{"formula": "Sc2In2C", "sg": "R-3m", "xc": "HSE06", "remark": "doubtful: it includes the strain energy of another functional's geometry", "ΔHf [eV atom⁻¹]": -0.55}
{"formula": "NbW3S4Se4", "sg": "P-6m2, No. 187", "xc": "rev-vdW-DF2", "ΔHf [eV atom⁻¹]": -0.81}
{"formula": "Re3S5Se", "sg": "P3m1, No. 156", "xc": "TM", "remark": "doubtful: it includes the strain energy of another functional's geometry", "ΔHf [eV atom⁻¹]": -0.28}
{"formula": "LuScC3N6", "sg": "R3, No. 146", "xc": "WC", "remark": "doubtful: it includes the strain energy of another functional's geometry", "ΔHf [eV atom⁻¹]": -0.75}
{"formula": "La3Ag2NiSn3", "sg": "P-62m, No. 189", "xc": "r2SCAN", "ΔHf [eV atom⁻¹]": -0.58}
{"formula": "Ag3AuSb4Te4", "sg": "P-1, No. 2", "case": "P-1 order with 33% unlike pairs", "xc": "HSE06", "remark": "doubtful: it includes the strain energy of another functional's geometry", "ΔHf [eV atom⁻¹]": -0.03}
{"formula": "PdNiGe2", "sg": "P4mm, No. 99", "xc": "RPA@r2SCAN", "ΔHf [eV atom⁻¹]": -0.22}
{"formula": "Fe14CoIn", "sg": "Cmmm, No. 65", "xc": "PET-OMat-S (machine-learned potential)", "ΔHf [eV atom⁻¹]": 0.07}
{"formula": "La2Ge2Te7", "sg": "C2/m, No. 12", "xc": "r2SCAN", "remark": "doubtful: it includes the strain energy of another functional's geometry", "ΔHf [eV atom⁻¹]": -0.66}
{"formula": "Cd5Sn3", "sg": "P4/mmm, No. 123", "xc": "r2SCAN-L", "remark": "doubtful: it includes the strain energy of another functional's geometry", "ΔHf [eV atom⁻¹]": 0.11}
{"formula": "TiWAl10", "sg": "P312", "xc": "HSE06", "ΔHf [eV atom⁻¹]": -0.20}
{"formula": "SrYZn2Ga2", "sg": "P-3m1, No. 164", "xc": "SevenNet-l3i5 (machine-learned potential)", "ΔHf [eV atom⁻¹]": -0.51}